CsTbS2 (space group P63/mmc) by DD-r²SCANH (remark: 4f levels left out) → excess of the least direct gap over the band gap by DD-r2SCANH 0.64 eV
Al2VO5 (space group Cmcm) by r²SCAN+U (remark: the magnetic order is undecided) → net magnetic moment 0.12 μB per atom
Al4SnO7 (space group Pmn21) by r²SCAN → bulk modulus 53 GPa
Ti4Mo2Si5 (space group Ibam), (010) slab, slab: large by RPBE → adsorption energy of H by RPBE -0.66 eV
L12 TaRh3, (221) slab by PBEsol → surface energy 3.01 J/m²
Ca7Ce8CrRe8H48 (space group F-43m) by r²SCAN → density 6.35 g/cm³, energy above competing phases 7 meV/atom, cohesive energy 3.65 eV/atom
B2 ZrZn, (100) slab by RPBE → adsorption energy of whole NH3 in RPBE -0.94 eV
Ag2MgTe2 (space group P-3m1), elements: metals by r²SCAN+rVV10 → energy of the cheapest swap of two unlike atoms 0.46 eV